Computed values

compound & system & method & remark & result \\
\hline
amorphous SiO2 with 4.1×10¹⁴ OH/cm² & reaction O-H* + (O)2GaMe* → (O)3Ga* + CH4 (later ligand exchange; following O-H* + GaMe3 → O-GaMe2* + CH4 and then O-H* + O-GaMe2* → (O)2GaMe* + CH4; the grafted Ga is bonded to two O of the surface), 1.45 nm² cell & HSE06-D3(BJ)//r²SCAN+rVV10 & not checked against measurements; may be largely strain; one patch of a glass that a learned potential made & reaction energy to the separated products 1.55 eV; reaction energy, final state = products on the surface before desorption 1.28 eV; energy required to desorb the gaseous product 0.27 eV \\
reaction Ru(MeCp)2* → Ru(MeCp)* + (MeCp)* on Ru(0001) & - & r²SCAN+rVV10//rev-vdW-DF2 & this method puts whole depositions too far uphill & ΔE_r (each adsorbed species calculated separately) -2.38 eV \\